Crystal  Space group  Theory  Theoretical smallest direct gap [eV]
hexagonal RhNaS<sub>2</sub>  P6<sub>3</sub>/mmc  HSE06 hybrid DFT  2.15
Ca2C3  C2/m  HSE06 hybrid DFT  1.99
cubic MgLiNaSi  F-43m  HSE06 hybrid DFT  1.83
cubic NbLi<sub>3</sub>S<sub>4</sub>  P-43m  HSE06 hybrid DFT  4.07